Computed values

[DFT-r2SCAN] W4MnSi2 [C2/m]: mass per unit volume = 14.00 g cm⁻³, decomposition energy (negative if stable) = 202 meV atom⁻¹, cohesion energy = 6.33 eV per atom, electronic density of states at the Fermi level N(EF) = 0.44 per eV per atom
[DFT-r2SCAN] SrIn₂Ge₆As₂ [P3̄m1], (101̄1) slab: surface energy γ = 0.72 J m-2
[r²SCAN+rVV10] Ru3S5F2 [P21]: mass per unit volume = 5.72 g cm⁻³, decomposition energy (negative if stable) = 27 meV atom⁻¹, cohesion energy = 4.74 eV per atom, electronic density of states at the Fermi level N(EF) = 0.08 per eV per atom
[DFT-r2SCAN] Li4C3 [C2/m], (20-1) surface: surface energy γ = 0.72 J m-2
[r²SCAN+U] Y₃MnO₆ [P1̄]: net magnetic moment μ = 0.00 Bohr magnetons per atom
[DFT-r2SCAN] Li₆LaAs₃ [R3m], (112̄0) slab: surface energy γ = 0.71 J m-2
[r²SCAN+rVV10] InSnSiN₃ [Pmn2₁]: mean atomic volume = 14.3 A^3/atom
[DFT-r2SCAN] Ta3N4 [Pnma]: mass per unit volume = 13.49 g cm⁻³, decomposition energy (negative if stable) = 159 meV atom⁻¹, cohesion energy = 7.30 eV per atom, electronic density of states at the Fermi level N(EF) = 0.36 per eV per atom